{"formula": "Si", "sg": "#227", "case": "He_i at the Lomer dislocation, Burgers vector 1/2⟨110⟩, line along ⟨110⟩, glide plane (001), core structure: 5/7 ring, one defect per 15.4 Å of line", "xc": "DFT (r2SCAN)", "remark": "the crystal between the cell's cores is strongly sheared", "dNN(He), bulk, q = 0 [Å]": 2.40, "Lowdin charge of He, bulk defect in charge state 0 [e]": 0.06, "relaxation volume in the bulk, charge state 0 [Å3]": 4.4}